Calculated properties

SiO2 (amorphous, surface OH: 4.1 nm⁻²), band of the symmetric N-C stretch of CH3 bonded to N (mixed with the rock of CH3 bonded to N; one mode per cell) at the reacting site before the step O-H* + O-SiMe2(NMe2)* → (O)2SiMe2* + HNMe2 (earlier: SiMe2(NMe2)2 binds at O-H and loses NMe2 as HNMe2), 1.5 nm² surface cell
functional: PBEsol
remark: not checked against measurements; one small patch, and a learned potential made the glass
infrared band strength per cell for out-of-plane polarisation: 0.1 km/mol

dimerized Si(100) slab (2×1 reconstruction, one terminal H per dimer atom), band of the bend of SiH bonded to three Si (2 modes per cell) at the reacting site before the step Si-H* + AlMe3 → Si-AlMe2* + CH4, 1.2 nm² surface cell
functional: rev-vdW-DF2
remark: not checked against measurements
infrared band strength per cell for out-of-plane polarisation: 0.2 km/mol